| Crystal | Space group | System | Functional | Remark | Result |
|---|---|---|---|---|---|
| amorphous In-Ga-Zn-O (In:Ga:Zn = 2:1:2) | - | O atom (bonded to 2 In, 1 Ga and 1 Zn; 2.71 Å from the defect) at an O vacancy holding one H (charge +1; as H on metal; the missing O was bonded to 2 Ga and 1 Zn; nearest metals Ga at 1.8 Å, Zn at 2.1 Å, Ga at 2.3 Å, Zn at 2.9 Å and In at 3.2 Å) | HSE06 on r2SCAN geometries | such values missed their lab check; a learned potential made the glass | ¹⁷O quadrupolar coupling constant C_Q -2.69 MHz |
| boron nitride | F-43m | point defect Sb_B | DFT-r2SCAN | - | shortest Sb–N bond length, q = +2 1.86 Å; off-centre displacement of the Sb atom at charge +2 0.01 Å; shortest Sb–N bond length, q = +1 1.90 Å; off-centre displacement of the Sb atom at charge +1 0.16 Å; shortest Sb–N bond length, q = 0 1.91 Å; off-centre displacement of the Sb atom at charge 0 0.30 Å |
| amorphous HfO2 with 6.7×10¹⁴ OH/cm² | - | HfCl4 adsorbed on a full inhibitor layer of butylamine (bound by BuNH2 + OH* → C4H10N* + H2O; 4.2 per nm²), 1.19 nm² cell | transition-state theory on ωB97M-V//r2SCAN+rVV10 | not checked against measurements; it binds more strongly between the inhibitors; one patch of a glass that a learned potential made; rates may be too high at low temperature; with estimated vibrations | activation energy for molecular desorption from the Arrhenius equation at 250 °C 0.88 eV; common logarithm of k_des in s⁻¹ for the molecularly adsorbed species leaving intact at 150 °C 8.1; common logarithm of k_des in s⁻¹ for the molecularly adsorbed species leaving intact at 250 °C 10.1; common logarithm of k_des in s⁻¹ for the molecularly adsorbed species leaving intact at 350 °C 11.5 |
| a-InGaZnO4 (low density, 5.24 g/cc) | - | Ga atom (neighbours O at 1.87, 1.90, 1.92, 1.93 and 1.98 Å; nearest metal Ga at 2.70 Å; 4.94 Å from the defect) at an O vacancy (charge +1; the missing O was bonded to 1 In, 1 Ga and 1 Zn; nearest metals In at 2.3 Å, Zn at 2.6 Å, Zn at 2.8 Å, Ga at 2.9 Å and In at 3.1 Å) | DFT-r2SCAN | not checked against measurements; a learned potential made the glass; it may ionize in a larger cell; this method's Ga and In couplings were 30 to 70% too small in two measured radicals; the isotropic part lacks core polarization; this form is never the stable one in HSE06 | ⁶⁹Ga isotropic hyperfine coupling constant 94.1 MHz; ⁶⁹Ga hyperfine tensor eigenvalue closest to zero 91.3 MHz; ⁶⁹Ga hyperfine coupling Ayy (intermediate-magnitude principal value) 91.6 MHz; largest-magnitude principal value of the ⁶⁹Ga hyperfine tensor 99.4 MHz |
| excess Na atom in non-crystalline TaC | - | relaxed from the largest voids, mean over sites | DFT-r2SCAN | a learned potential made the glass | electrons lost by Na at the lowest-barrier hop's transition state (Bader analysis) 0.77 e; volume of the Bader basin of Na at the easiest hop's saddle 6.8 Å3; on-site magnetic moment of sodium at the saddle point of the lowest-activation-energy hop 0.0 μB; distance from Na to its nearest atom at the easiest hop's saddle 2.18 Å |
| amorphous In-Ga-Zn-O (In:Ga:Zn = 1:3:6) | - | O atom (bonded to 2 Ga and 2 Zn; to 2 Ga and 1 Zn without the defect; 2.48 Å from the defect) at interstitial H (charge -1; as H on metal; nearest metals Ga at 1.7 Å, Zn at 1.8 Å, Ga at 2.2 Å, Ga at 2.6 Å and In at 3.5 Å) | LAK on r2SCAN geometries | such values missed their lab check; a learned potential made the glass; usually not the lowest form at this charge | ¹⁷O quadrupolar coupling constant C_Q 2.54 MHz |
| a-GaZnO (Ga:Zn = 1:2) | - | Zn atom (bonded to 4 O; to 5 O without the defect; 2.30 Å from the defect) at an O vacancy holding two H (charge +2; as one H on metal and a hydroxyl; the missing O was bonded to 2 Ga and 1 Zn; nearest metals Ga at 1.8 Å, Ga at 1.9 Å, Zn at 2.3 Å, Zn at 2.7 Å and Zn at 3.6 Å) | DFT-r2SCAN | such values missed their lab check; a learned potential made the glass | C_Q (e²qQ/h) of ⁶⁷Zn 47.3 MHz; ηQ 0.45 |
| wurtzite GaN co-doped with Zn (4.17% of cation sites) and Ti (4.17% of cation sites) | - | stress-free, one quasi-random Ga44Zn2Ti2N48 cell | DFT-r2SCAN | not checked against measurements | open-circuit longitudinal sound velocity along the c axis 8.01 km/s |
| amorphous In-Ga-Zn-O (In:Ga:Zn = 3:1:2) | - | O atom (neighbours Zn at 1.99 Å (which has 4 O), In at 2.12 Å (4 O), In at 2.13 Å (6 O), In at 2.45 Å (6 O); 3.62 Å from the defect) at an O vacancy holding one H (charge 0; as H on metal; the missing O was bonded to 3 In and 1 Ga; nearest metals In at 2.0 Å, Ga at 2.1 Å, In at 2.2 Å, In at 2.3 Å and Zn at 3.2 Å) | LAK on r2SCAN geometries | a learned potential made the glass; it may ionize in a larger cell; this form is never the stable one in HSE06 | integrated s spin density within the atom's PAW sphere 0.007 electrons; p contribution to the atom's net spin in its projector augmented-wave (PAW) sphere 0.087 electrons |
| rutile GeO2 | P42/mnm | F migration by the interstitial mechanism, path: the lowest for long-range travel along one line, charge -1 | DFT-r2SCAN | a rival form or path lies close; not checked against measurements | ΔP_min, lowest principal value of the transition-state elastic dipole tensor less the orientational average of the ground-state one (P > 0 for expansion) -1.9 eV; intermediate principal value of the saddle-point elastic dipole tensor relative to the orientation-averaged ground state (positive = expansive) 2.1 eV; maximum eigenvalue of the elastic dipole difference P_saddle − ⟨Pgs⟩, with ⟨ ⟩ the average over orientations (positive = expansive) 6.0 eV |
| Al2O3-capped ScAl(110) in the CsCl structure, thin cap generated by melt-quench | - | layer of 51 atoms per nm², mean of 2 samples, 128 Å² surface cell | PBEsol + Boltzmann transport | the same calculation in r2SCAN missed its lab check on pure metals; a learned potential made the layer; the bare face reconstructs in this cell | 1 − p, with p the Fuchs specularity parameter (0 for specular reflection) 0.447; surface-scattering contribution to the resistivity–thickness product per surface, thick-film limit, averaged over current directions 16.95 μΩ cm nm; Δρ·d per surface, thick-film limit, I ∥ [001] 16.77 μΩ cm nm; Δρ·d per surface, thick-film limit, I ∥ [1-10] 17.13 μΩ cm nm |
| interstitial F in non-crystalline In-Ga oxide of metal ratio In:Ga = 3:1 | - | charge -1, as a fluoride ion, with F bonded to In at 2.12 Å, In at 2.21 Å | DFT-r2SCAN | a learned potential made the glass | maximum harmonic wavenumber ν̃_max of the defect atoms, host held fixed 391 1/cm; net charge on that F (Bader partitioning) -0.79 e |